We ran r2SCAN meta-GGA on a Si dangling bond (backed by two Si and one Ge, a model of the Pb1 centre) near the interface of SiO₂ on strained Si₀.₅Ge₀.₅(001), lattice-matched in-plane to Si (1.0 Å into the Si0.5Ge0.5 from interface 1, total charge 0, reaction: Si• + H2O → Si-OH + H) (remark: one path at one site in one model; the released atom ends up bonded, not free; an end point may not be fully relaxed; the products have a lower arrangement; the end differs between HSE06 and r2SCAN; not checked against measurements) and found that its energy of the final state relative to the neutral dangling bond alone and H2O in the gas is 0.51 eV.